When delafossite AgLuO<sub>2</sub> [R-3m, #166] is calculated with HSE06, the calculated band gap is 3.50 eV. We ran r2SCAN+rVV10 on the (110) surface of KAg2Te2 [P21/m] and found that its work function is 4.44 eV. We ran r²SCAN on Eu3InO [Pm-3m] and found that its bulk modulus is 50 GPa. When Ba<sub>5</sub>MgIr<sub>4</sub>O<sub>18</sub> (barium magnesium iridium oxide) [P1, #1] is calculated with r²SCAN, the volume is 15.0 Å³ per atom. We ran r²SCAN on Tl2Nb3S6 [R32] and found that its shear modulus is 34 GPa and its Young's modulus is 84 GPa. When CsLuZnS<sub>3</sub> (cesium lutetium zinc sulfide) [Cmcm, #63] is calculated with r²SCAN, the binding energy of a hydrogen-like donor is 153.3 meV, the orbital radius of a hydrogen-like donor is 4.96 Å and the static permittivity that screens a point charge is 10.1. When Zr<sub>6</sub>AuBi<sub>2</sub> intermetallic [P-62m, #189] is calculated with r²SCAN, the density is 9.29 g/cm³, the energy above competing phases is -25 meV/atom, the cohesive energy is 5.14 eV/atom and the states at Fermi level is 0.63 per eV per atom. We ran HSE06 on SrEr2O4 [Pnma] (remark: 4f levels left out) and found that its calculated least direct gap is 5.33 eV.